HSE06 on r2SCAN geometries run on low-density amorphous InGaZnO4 (5.53 g/cm³), Zn atom (bonded to 4 O at 1.92 to 2.04 Å), defect-free, melt-quenched sample 7 (remark: such values missed their lab check; a learned potential made the glass) finished: zinc-67 quadrupolar coupling C_Q = -9.0 MHz